Simulation summary

Within r²SCAN ΔSCF, the (N_O + V_O) complex in tetragonal SnO (charge +1, atom: Sn with 1 N at 2.15 Å and 2 O at 2.15 to 2.21 Å, 2.2 Å from the defect) (remark: such values missed their lab check, which had only other elements) is found to have a Sn 3d binding energy shift with respect to the pristine bulk of -0.09 eV, an initial-state term of ΔEB(Sn 3d) (defective minus perfect crystal) of 0.09 eV and a ΔEB(Sn 3d) due to final-state effects (vs. the pristine host) of -0.18 eV.